According to HSE06, stannite Cu2HgGeTe4 (space group I-42m) has a computed Eg^dir of 0.42 eV, a crystallographic density Dx of 6.56 g/cc and a decomposition energy ΔEd (compound minus competing phases) of -13 meV/atom. In experiments on it, the density is 6.783 g/cm³ (stannite, 300 K, X-ray). According to r2SCAN, the (101) facet of Zr3Ru (space group I-42m) has a specific surface energy of 1.75 J m-2. According to r2SCAN, Zr4Se (space group P2/c) has a formation energy from the elements of -0.47 eV per atom. According to HSE06 with spin-orbit coupling where it matters, at 300 K, Ga5As3Se3 (space group Pmm2) has a density of states effective mass for electrons mde with the HSE06 hybrid functional of 0.12 m0. According to strained cells' levels (r2SCAN, without spin-orbit coupling), CdSiP2 (space group I-42d) has a deformation potential constant for holes of 1.0 eV. At the PBEsol level, Pm3Er (space group P63/mmc) (remark: 4f levels left out) shows a computed electronic band gap of 0.00 eV. According to HSE06, KMnF4 (space group P4/mmm) has a birefringence at 193 nm from the HSE06 band structure of 0.388 and a 193 nm refractive index calculated with the HSE06 hybrid functional of 1.65. At the Boltzmann equation in r2SCAN level, Ca2Mn3O8 (space group C2/m) shows a relative coherence contribution to the lattice thermal conductivity at 300 K (BTE, r2SCAN) of 2.12 % and a r2SCAN BTE mode-averaged phonon linewidth normalized by frequency at 300 K of 0.89 %.